Within DFT-PBEsol, Mn3Fe7Pt2Pd2 in P4mm (remark: not the ground state; doubtful: the cells may be in different spin or electronic states, so their differences needn't come from the stated change) is found to have a net moment of 1.7 μB/atom.
Within TASK, GaBN2 in P-6m2 (remark: doubtful) is found to have a hole mass (harmonic mean over directions) of 0.502 m_e.